Calculated properties

SeZr$_3$ (Cmcm) by MACE-MPA-0 (machine-learned potential) -> lowest optical phonon frequency at Γ (imaginary shown as negative) 65.08 cm^-1
AuCuSn$_8$ (C222), -0.8% (010) biaxial strain by SevenNet-l3i5 (machine-learned potential) -> energy difference ΔE with respect to the unstrained lattice 0.459 meV atom⁻¹, average in-plane stress (tensile positive) -0.362 GPa